Simulation summary

Formula & Space group & Case & Method & Remark & Result \\
\hline
TiSi & Cmmm & - & r²SCAN & - & atomic volume 14 Å³ per atom \\
NaMnO$_2$ & P2/c & Zn$_{Mn}$, 1 in 8 & RPBE & doubtful: it includes the strain energy of another functional's geometry & substitution energy 1.8 eV \\
NbW2CN2 & C2 & - & r²SCAN & - & mean density of states in a window of roughly ±0.2 eV centred on E$_F$ 0.298 states/eV per atom \\
La$_2$Ni$_2$I & P$\bar{6}$m2 & (11$\bar{2}$0) surface, 4.1 Å film & r²SCAN & - & work function φ 2.9 eV \\